Simulation summary

At the DEVSIM, from AMSET on r2SCAN's bands level, Sr2Mg3Se5 [R-3m, No. 166] (carriers: holes, level: amset, length: 16, thickness: 5, oxide: 1, gates: 2, supply: 0.7, off: -8) shows an on-state current of the p-type transistor of 589 μA/μm.

According to DEVSIM, from AMSET on r2SCAN's bands, ZnGa2GeAsP3 [Cm, No. 8] (carriers: holes, level: amset, length: 16, thickness: 5, oxide: 1, gates: 2, supply: 0.7, off: -8) has an on-state current of the p-type transistor of 966 μA/μm.